Computed values

| formula | space group | functional | result |
|---|---|---|---|
| BiMgTaO5 | No. 61 | r2SCAN shifted to the HSE06 gap + SOC | refractive index at long wavelengths 2.17; electronic permittivity 4.70; refractive index at 589 nm 2.24; birefringence at long wavelengths 0.036; birefringence at 589 nm 0.049; Abbe number 23 |
| SrV2F12 | P-4m2 | r2SCAN+rVV10 shifted to the HSE06 gap | refractive index at long wavelengths 1.65; electronic permittivity 2.71; refractive index at 589 nm 1.68; birefringence at long wavelengths 0.030; birefringence at 589 nm 0.036; Abbe number 26 |
| FrTiI3 | No. 12 | r2SCAN+U+rVV10 shifted to the HSE06 gap | refractive index at long wavelengths 2.02; electronic permittivity 4.10; refractive index at 589 nm 2.12; birefringence at long wavelengths 0.062; birefringence at 589 nm 0.144; onset of direct absorption at 1 per μm 2.55 eV |
| SrSc4Si5O17 | No. 11 | r2SCAN shifted to the HSE06 gap | refractive index at long wavelengths 1.74; electronic permittivity 3.02; refractive index at 589 nm 1.76; birefringence at long wavelengths 0.031; birefringence at 589 nm 0.033; Abbe number 58 |
| K2ZrBr2Cl4 | No. 12 | r2SCAN+rVV10 shifted to the HSE06 gap | refractive index at long wavelengths 1.82; electronic permittivity 3.30; refractive index at 589 nm 1.87; birefringence at long wavelengths 0.052; birefringence at 589 nm 0.065; Abbe number 23 |
| CaCoSi4O10 | Ccce | r2SCAN+U shifted to the HSE06 gap | refractive index at long wavelengths 1.60; electronic permittivity 2.58; refractive index at 589 nm 1.62; birefringence at long wavelengths 0.017; birefringence at 589 nm 0.019; Abbe number 64 |
| Zn2AsPO7 | No. 8 | r2SCAN shifted to the HSE06 gap | refractive index at long wavelengths 1.75; electronic permittivity 3.05; refractive index at 589 nm 1.77; birefringence at long wavelengths 0.032; birefringence at 589 nm 0.034; Abbe number 56 |
| Tl2YUS4 | P2/m | r2SCAN+rVV10 shifted to the HSE06 gap | refractive index at long wavelengths 3.07; electronic permittivity 9.41; refractive index at 589 nm 2.14; birefringence at long wavelengths 0.737; birefringence at 589 nm 0.915; onset of direct absorption at 1 per μm 0.99 eV |
| DyYGeCl2 | No. 156 | r2SCAN+rVV10 shifted to the HSE06 gap | refractive index at long wavelengths 3.38; electronic permittivity 11.5; refractive index at 589 nm 2.23; birefringence at long wavelengths 1.046; birefringence at 589 nm 1.116; onset of direct absorption at 1 per μm 0.94 eV |
| MnRh5Se8 | No. 216 | r2SCAN shifted to the HSE06 gap | refractive index at long wavelengths 5.17; electronic permittivity 26.7; refractive index at 589 nm 3.74; onset of direct absorption at 1 per μm 0.86 eV; theoretical onset above band gap 0.23 eV; onset of direct absorption at 10 per μm 0.96 eV |
| RbK2DyV2O8 | P-3m1 | r2SCAN shifted to the HSE06 gap | refractive index at long wavelengths 1.82; electronic permittivity 3.33; refractive index at 589 nm 1.86; birefringence at long wavelengths 0.065; birefringence at 589 nm 0.069; Abbe number 30 |
| La7ReCl12 | R-3 | r2SCAN+rVV10 shifted to the HSE06 gap | refractive index at long wavelengths 3.15; electronic permittivity 9.90; refractive index at 589 nm 2.45; birefringence at long wavelengths 1.757; birefringence at 589 nm 0.334; onset of direct absorption at 1 per μm 0.45 eV |
| Rb4Nd3ErO8 | No. 166 | r2SCAN shifted to the HSE06 gap | refractive index at long wavelengths 1.85; electronic permittivity 3.42; refractive index at 589 nm 1.88; birefringence at long wavelengths 0.077; birefringence at 589 nm 0.083; Abbe number 37 |
| K2TbTmO4 | No. 10 | r2SCAN shifted to the HSE06 gap | refractive index at long wavelengths 1.80; electronic permittivity 3.25; refractive index at 589 nm 1.83; birefringence at long wavelengths 0.071; birefringence at 589 nm 0.076; Abbe number 43 |
| Cs2UO4 | No. 139 | r2SCAN shifted to the HSE06 gap | refractive index at long wavelengths 1.89; electronic permittivity 3.58; refractive index at 589 nm 1.94; birefringence at long wavelengths 0.021; birefringence at 589 nm 0.005; Abbe number 28 |
| CaCd3Cl8 | No. 166 | r2SCAN+rVV10 shifted to the HSE06 gap | refractive index at long wavelengths 1.80; electronic permittivity 3.24; refractive index at 589 nm 1.83; birefringence at long wavelengths 0.039; birefringence at 589 nm 0.042; Abbe number 39 |
| Rb4SrCl6 | No. 167 | r2SCAN+rVV10 shifted to the HSE06 gap | refractive index at long wavelengths 1.58; electronic permittivity 2.51; refractive index at 589 nm 1.60; birefringence at long wavelengths 0.007; birefringence at 589 nm 0.007; Abbe number 50 |
| C11H14ClNO2 | No. 4 | r2SCAN+rVV10 shifted to the HSE06 gap | refractive index at long wavelengths 1.70; electronic permittivity 2.89; refractive index at 589 nm 1.73; birefringence at long wavelengths 0.169; birefringence at 589 nm 0.187; Abbe number 31 |
| Cu2MgSi4O12 | No. 2 | r2SCAN shifted to the HSE06 gap | refractive index at long wavelengths 1.95; electronic permittivity 3.79; refractive index at 589 nm 2.09; birefringence at long wavelengths 0.452; birefringence at 589 nm 0.616; Abbe number 6.2 |
| CaZn2TcN4 | No. 31 | r2SCAN shifted to the HSE06 gap | refractive index at long wavelengths 2.89; electronic permittivity 8.37; refractive index at 589 nm 2.21; birefringence at long wavelengths 0.116; birefringence at 589 nm 0.799; onset of direct absorption at 1 per μm 1.51 eV |
| C7H13N3 | P-1 | r2SCAN+rVV10 shifted to the HSE06 gap | refractive index at long wavelengths 1.66; electronic permittivity 2.77; refractive index at 589 nm 1.68; birefringence at long wavelengths 0.140; birefringence at 589 nm 0.153; Abbe number 48 |
| Ag2MgF8 | P21/c | r2SCAN shifted to the HSE06 gap | refractive index at long wavelengths 1.75; electronic permittivity 3.05; refractive index at 589 nm 1.81; birefringence at long wavelengths 0.423; birefringence at 589 nm 0.480; Abbe number 15 |
| Cs3HoTm2Se6 | No. 12 | r2SCAN+rVV10 shifted to the HSE06 gap | refractive index at long wavelengths 2.28; electronic permittivity 5.21; refractive index at 589 nm 2.42; birefringence at long wavelengths 0.061; birefringence at 589 nm 0.084; Abbe number 12 |
| K4UPu3O12 | No. 71 | r2SCAN shifted to the HSE06 gap | refractive index at long wavelengths 2.24; electronic permittivity 5.03; refractive index at 589 nm 2.54; birefringence at long wavelengths 0.007; birefringence at 589 nm 0.079; onset of direct absorption at 1 per μm 2.22 eV |
| KPb2LaSe4 | No. 10 | r2SCAN+rVV10 shifted to the HSE06 gap | refractive index at long wavelengths 2.86; electronic permittivity 8.20; refractive index at 589 nm 3.25; birefringence at long wavelengths 0.133; birefringence at 589 nm 0.213; onset of direct absorption at 1 per μm 2.34 eV |
| C21H12OS2 | No. 13 | r2SCAN+rVV10 shifted to the HSE06 gap | refractive index at long wavelengths 2.14; electronic permittivity 4.57; refractive index at 589 nm 2.15; birefringence at long wavelengths 0.962; birefringence at 589 nm 0.950; onset of direct absorption at 1 per μm 1.53 eV |
| Sr3In2P4 | No. 58 | r2SCAN+rVV10 shifted to the HSE06 gap | refractive index at long wavelengths 2.90; electronic permittivity 8.43; refractive index at 589 nm 3.23; birefringence at long wavelengths 0.121; birefringence at 589 nm 0.263; onset of direct absorption at 1 per μm 1.45 eV |
| Cs2TmLuO4 | No. 164 | r2SCAN shifted to the HSE06 gap | refractive index at long wavelengths 1.93; electronic permittivity 3.72; refractive index at 589 nm 1.96; birefringence at long wavelengths 0.042; birefringence at 589 nm 0.041; Abbe number 39 |
| SnNbF7 | P21/m | r2SCAN+rVV10 shifted to the HSE06 gap | refractive index at long wavelengths 1.79; electronic permittivity 3.21; refractive index at 589 nm 1.83; birefringence at long wavelengths 0.015; birefringence at 589 nm 0.016; Abbe number 29 |
| KAgO2 | No. 47 | r2SCAN shifted to the HSE06 gap | refractive index at long wavelengths 2.17; electronic permittivity 4.73; refractive index at 589 nm 2.32; birefringence at long wavelengths 0.798; birefringence at 589 nm 0.979; onset of direct absorption at 1 per μm 3.22 eV |
| Na3LaY2Te6 | C2/m | r2SCAN+rVV10 shifted to the HSE06 gap | refractive index at long wavelengths 2.58; electronic permittivity 6.68; refractive index at 589 nm 2.90; birefringence at long wavelengths 0.149; birefringence at 589 nm 0.259; onset of direct absorption at 1 per μm 2.80 eV |
| KCaSbCl6 | P312 | r2SCAN shifted to the HSE06 gap + SOC | refractive index at long wavelengths 1.83; electronic permittivity 3.37; refractive index at 589 nm 1.90; birefringence at long wavelengths 0.030; birefringence at 589 nm 0.034; Abbe number 17 |